tetragonal LiAgIn₂S₄ (No. 82) | r2SCAN | formation energy from the elements: -0.87 eV per atom
tetragonal Mg₂ZnCdS₄ (No. 82) | PBEsol | formation energy from the elements: -1.07 eV per atom
trigonal Ta₃W₂Mo (No. 156) | PET-MAD-S 1.6 (machine-learned potential) | formation energy from the elements: -0.07 eV per atom
trigonal Fe₇Al₂ (No. 164) | MACE-MPA-0 (machine-learned potential) | formation energy from the elements: -0.19 eV per atom
tetragonal AlAsS₄ (No. 82) | TM | formation energy from the elements: -0.49 eV per atom
cubic Pd₄Mg₃In₅ (No. 215) | PET-OMat-S (machine-learned potential) | formation energy from the elements: -0.44 eV per atom
rhombohedral Sn₂Si₇C (No. 160) | r2SCAN | formation energy from the elements: 0.23 eV per atom
tetragonal Pd₂PtAl₃ (No. 123) | PET-OMat-S (machine-learned potential) | formation energy from the elements: -0.90 eV per atom
rhombohedral Zr₂InN (No. 160) | LAK (remark: doubtful: it includes the strain energy of another functional's geometry) | formation energy from the elements: -1.11 eV per atom
orthorhombic NbAl (No. 65) | r2SCAN | formation energy from the elements: -0.36 eV per atom
rhombohedral scandium(III) selenide (No. 166) | rev-vdW-DF2 | formation energy from the elements: -1.70 eV per atom
cubic KAg₃TiSe₄ (No. 215) | PET-OMat-S (machine-learned potential) | formation energy from the elements: -0.71 eV per atom
trigonal Cd₃PbSTe₃ (No. 156) | PET-OMat-S+D3(BJ) (machine-learned potential) | formation energy from the elements: -0.33 eV per atom
hexagonal NbNi₆Ge (No. 187) | SevenNet-l3i5 (machine-learned potential) | formation energy from the elements: -0.22 eV per atom
orthorhombic Li₂AgAuSnS₄ (No. 23) | TM | formation energy from the elements: -0.47 eV per atom
orthorhombic ordered NbW₀.₅Mo₄.₅ (No. 71) | r2SCAN | formation energy from the elements: -0.06 eV per atom
tetragonal MoCuAl₂ (No. 123) | HSE06 | formation energy from the elements: -0.27 eV per atom
rhombohedral Lu₂AsTe (No. 160) | r2SCAN | formation energy from the elements: -1.54 eV per atom
La3Rh2In3 (P-62m) | PBEsol | formation energy from the elements: -0.62 eV per atom
Mg2Cd3ZnO6 (C2) | PBEsol | formation energy from the elements: -1.55 eV per atom
trigonal CsIrS₂ (No. 164) | PBEsol | formation energy from the elements: -0.72 eV per atom
monoclinic Ag₃Al₂GaSe₆ (No. 5) | r2SCAN | formation energy from the elements: -0.64 eV per atom
tetragonal BaLaMg₂ (No. 123) | r2SCAN | formation energy from the elements: -0.03 eV per atom
rhombohedral K₄ZnBiSb (No. 160) | PET-OMAD-S (machine-learned potential) | formation energy from the elements: -0.38 eV per atom